{"formula": "Nb2NiSi2", "sg": "Immm, No. 71", "case": "vanadium substitutional on niobium, 7.14% V doping", "xc": "GGA-PBEsol", "density of states within about 0.4 eV of the Fermi level [states/eV per atom]": 0.372}
{"formula": "CaLa2CrO6", "sg": "R-3, No. 148", "case": "vanadium substitutional on chromium, 1 in every 4 substituted", "xc": "GGA-PBEsol", "density of states within about 0.4 eV of the Fermi level [states/eV per atom]": 0.327, "spin polarisation near the Fermi level [%]": 88.97, "net spin moment of the cell [μB]": 7, "largest spin moment on one atom [μB]": 1.904}
{"formula": "Hf3AlCN", "sg": "P-3m1, No. 164", "xc": "r2SCAN meta-GGA", "density of states within about 0.4 eV of the Fermi level [states/eV per atom]": 0.326}
{"formula": "MgTi2Pd9", "sg": "P4/mmm, No. 123", "case": "neutral palladium vacancy (site 1 of 4), 48-atom simulation cell", "xc": "r2SCAN+SOC", "density of states within about 0.4 eV of the Fermi level [states/eV per atom]": 0.537}
{"formula": "Ag4GeSb3Te8", "sg": "R-3m, No. 166", "case": "neutral germanium-on-tellurium antisite (next to 3 Ag and 3 Sb), 32-atom simulation cell", "xc": "r2SCAN-L", "density of states within about 0.4 eV of the Fermi level [states/eV per atom]": 0.364}
{"formula": "TiNi2Si6", "sg": "P-3m1, No. 164", "case": "scandium substitutional on titanium, 1 in every 4 substituted", "xc": "GGA-PBEsol", "density of states within about 0.4 eV of the Fermi level [states/eV per atom]": 0.348}
{"formula": "Ti2TaFe", "sg": "P4/mmm, No. 123", "case": "neutral interstitial carbon atom, 32-atom simulation cell", "xc": "r2SCAN+rVV10", "density of states within about 0.4 eV of the Fermi level [states/eV per atom]": 0.688}
{"formula": "Zr3PtCu2Al3", "sg": "P31m, No. 157", "xc": "r2SCAN meta-GGA", "density of states within about 0.4 eV of the Fermi level [states/eV per atom]": 0.490}